First-principles data

Calculations on a Ga atom (bonded to 5 O; 3.34 Å from the defect) at an O vacancy holding one H (charge +1; as H on metal; the missing O was bonded to 3 In and 1 Zn; nearest metals In at 2.1 Å, In at 2.3 Å, In at 2.4 Å, Zn at 2.4 Å and Zn at 3.0 Å) in amorphous InGaZnO4 with LAK on r²SCAN geometries (remark: such values missed their lab check; a learned potential made the glass) yield a quadrupole coupling C_Q of ⁷¹Ga of -22.0 MHz.